Simulation summary

Formula  Space group  Functional  Result
TlGdSeS  R3m  r²SCAN+rVV10  Se 4p orbital occupancy per atom 4.6; mean energy of the filled selenium 4p states measured from the valence band edge -2.32 eV; S 3p orbital occupancy per atom 4.7; mean energy of the filled sulfur 3p states measured from the valence band edge -2.69 eV
Ag2(NO3)Br  Pnma  r2SCAN  O 2p orbital occupancy per atom 4.5; mean energy of the filled oxygen 2p states measured from the valence band edge -4.44 eV
Tl2PbCu(NO2)6  Fmmm  r²SCAN+U  Pb 6p orbital occupancy per atom 1.0; mean energy of the filled lead 6p states measured from the valence band edge -3.08 eV; Cu 3d orbital occupancy per atom 9.3; mean energy of the filled copper 3d states measured from the valence band edge -4.04 eV; N 2p orbital occupancy per atom 2.5; mean energy of the filled nitrogen 2p states measured from the valence band edge -7.67 eV
MgPd6Cu  P4/mmm  r2SCAN  Pd 4d orbital occupancy per atom 9.4; occupied Pd 4d band center relative to the Fermi level -2.63 eV; Cu 3d orbital occupancy per atom 9.8; occupied Cu 3d band center relative to the Fermi level -2.15 eV
TmFe2Ge2  I4/mmm  r2SCAN  Tm 5d orbital occupancy per atom 2.3; occupied Tm 5d band center relative to the Fermi level -2.98 eV; Fe 3d orbital occupancy per atom 6.7; occupied Fe 3d band center relative to the Fermi level -2.79 eV; Ge 4s orbital occupancy per atom 1.3; occupied Ge 4s band center relative to the Fermi level -9.55 eV
CaAg7F12  Immm  r2SCAN  Ag 4d orbital occupancy per atom 9.7; occupied Ag 4d band center relative to the Fermi level -2.21 eV; F 2p orbital occupancy per atom 5.7; occupied F 2p band center relative to the Fermi level -4.28 eV
Nb4CoGa  P4/mcc  r2SCAN  Ga 4p orbital occupancy per atom 2.4; occupied Ga 4p band center relative to the Fermi level -2.84 eV
RbAgCoBr5  C2/c  r²SCAN+U+rVV10  Rb 4p orbital occupancy per atom 6.0; mean energy of the filled rubidium 4p states measured from the valence band edge -9.46 eV; Ag 4d orbital occupancy per atom 9.6; mean energy of the filled silver 4d states measured from the valence band edge -3.46 eV; Co 3d orbital occupancy per atom 7.3; mean energy of the filled cobalt 3d states measured from the valence band edge -3.49 eV
Zr2Co5AlB2  P4/mbm  r2SCAN  B 2p orbital occupancy per atom 2.7; occupied B 2p band center relative to the Fermi level -4.36 eV
ZnPt2AuO6  Cmmm  r2SCAN  Zn 3d orbital occupancy per atom 10; occupied Zn 3d band center relative to the Fermi level -6.60 eV; Pt 5d orbital occupancy per atom 7.8; occupied Pt 5d band center relative to the Fermi level -4.76 eV; Au 5d orbital occupancy per atom 8.8; occupied Au 5d band center relative to the Fermi level -5.94 eV
NdMo2SbO9  C2/c  r2SCAN  Nd 5d orbital occupancy per atom 1.1; mean energy of the filled neodymium 5d states measured from the valence band edge -3.35 eV; Mo 4d orbital occupancy per atom 3.4; mean energy of the filled molybdenum 4d states measured from the valence band edge -4.22 eV; Sb 5s orbital occupancy per atom 1.5; mean energy of the filled antimony 5s states measured from the valence band edge -5.64 eV
KLiSn2Cl6  P1  r²SCAN+rVV10  K 3p orbital occupancy per atom 6.0; mean energy of the filled potassium 3p states measured from the valence band edge -12.32 eV; Sn 5s orbital occupancy per atom 1.8; mean energy of the filled tin 5s states measured from the valence band edge -4.36 eV; Sn 5p orbital occupancy per atom 1.4; Cl 3p orbital occupancy per atom 5.5
Ba2Pd2Cu  Immm  r2SCAN  Ba 5p orbital occupancy per atom 6.0; occupied Ba 5p band center relative to the Fermi level -14.12 eV; Pd 4d orbital occupancy per atom 9.6; occupied Pd 4d band center relative to the Fermi level -2.88 eV; Cu 3d orbital occupancy per atom 9.8; occupied Cu 3d band center relative to the Fermi level -2.60 eV
Sc2Sb  P4/nmm  r2SCAN  Sc 3d orbital occupancy per atom 2.0; occupied Sc 3d band center relative to the Fermi level -1.55 eV; Sb 5s orbital occupancy per atom 1.5; occupied Sb 5s band center relative to the Fermi level -10.11 eV; Sb 5p orbital occupancy per atom 4.0; occupied Sb 5p band center relative to the Fermi level -3.38 eV
NiPt6Au  P4/mmm  r2SCAN  Ni 3d orbital occupancy per atom 8.7; occupied Ni 3d band center relative to the Fermi level -2.10 eV; Pt 5d orbital occupancy per atom 9.0; occupied Pt 5d band center relative to the Fermi level -3.34 eV; Au 5d orbital occupancy per atom 9.7; occupied Au 5d band center relative to the Fermi level -4.44 eV
ZrVIr  Imma  r2SCAN  Zr 4d orbital occupancy per atom 3.1; occupied Zr 4d band center relative to the Fermi level -2.33 eV; V 3d orbital occupancy per atom 3.9; occupied V 3d band center relative to the Fermi level -1.87 eV; Ir 5d orbital occupancy per atom 7.9; occupied Ir 5d band center relative to the Fermi level -3.67 eV
Ni2CuGa2  P4/mbm  r2SCAN  Ga 4p orbital occupancy per atom 2.5; occupied Ga 4p band center relative to the Fermi level -4.18 eV
Mg(NH3)2Cl2  Imma  r²SCAN+rVV10  N 2p orbital occupancy per atom 4.4; mean energy of the filled nitrogen 2p states measured from the valence band edge -4.34 eV; H 1s orbital occupancy per atom 0.5; mean energy of the filled hydrogen 1s states measured from the valence band edge -5.74 eV; Cl 3p orbital occupancy per atom 5.8; mean energy of the filled chlorine 3p states measured from the valence band edge -1.18 eV
Ti6IrSn  Amm2  r2SCAN  Ti 3d orbital occupancy per atom 2.9; occupied Ti 3d band center relative to the Fermi level -1.46 eV; Ir 5d orbital occupancy per atom 7.9; occupied Ir 5d band center relative to the Fermi level -3.16 eV; Sn 5s orbital occupancy per atom 1.4; occupied Sn 5s band center relative to the Fermi level -8.42 eV
Li3TlCl6  R3  r2SCAN  Tl 6s orbital occupancy per atom 1.0; mean energy of the filled thallium 6s states measured from the valence band edge -5.42 eV; Tl 6p orbital occupancy per atom 1.3; Cl 3p orbital occupancy per atom 5.6; mean energy of the filled chlorine 3p states measured from the valence band edge -1.15 eV
Zr3NbFe4  P4/mmm  r2SCAN  Zr 4d orbital occupancy per atom 3.2; occupied Zr 4d band center relative to the Fermi level -2.21 eV; Nb 4d orbital occupancy per atom 4.3; occupied Nb 4d band center relative to the Fermi level -2.54 eV; Fe 3d orbital occupancy per atom 6.9; occupied Fe 3d band center relative to the Fermi level -1.78 eV
C4H12N12Na2O6  C2/m  r²SCAN+rVV10  H 1s orbital occupancy per atom 0.4; mean energy of the filled hydrogen 1s states measured from the valence band edge -6.70 eV
Rb2TlInO4  P2/m  r2SCAN  In 5s orbital occupancy per atom 0.6; mean energy of the filled indium 5s states measured from the valence band edge -4.08 eV; In 5p orbital occupancy per atom 0.8; mean energy of the filled indium 5p states measured from the valence band edge -2.38 eV; O 2p orbital occupancy per atom 5.0; mean energy of the filled oxygen 2p states measured from the valence band edge -1.51 eV
Hf4Ni3Al16  P4/mmm  r2SCAN  Hf 5d orbital occupancy per atom 3.4; occupied Hf 5d band center relative to the Fermi level -2.97 eV; Ni 3d orbital occupancy per atom 9.0; occupied Ni 3d band center relative to the Fermi level -3.08 eV; Al 3p orbital occupancy per atom 2.2; occupied Al 3p band center relative to the Fermi level -4.26 eV